DFT results

We ran r2SCAN + transition-state theory on O vacancy in a-InGaZnO4 (quench rate 270 K/ps) (168-atom sample no. 1) (remark: a learned potential made the glass; not checked against measurements; corrected for the glass's own relaxation) and found that its base-10 logarithm of the defect diffusivity in cm²/s at 100 °C in the +2 charge state is -20.7, its base-10 logarithm of the defect diffusivity in cm²/s at 200 °C in the +2 charge state is -16.6, its base-10 logarithm of the defect diffusivity in cm²/s at 300 °C in the +2 charge state is -13.9 and its base-10 logarithm of the defect diffusivity in cm²/s at 400 °C in the +2 charge state is -12.0.